Task: estimate the DFT (r2SCAN) result for LaSn2 intermetallic (space group Cmmm).
Answer: elastic constant C11 107 GPa, elastic constant C12 35.2 GPa, elastic constant C13 42.6 GPa, elastic constant C22 48.8 GPa, elastic constant C23 42.7 GPa and elastic constant C33 94.4 GPa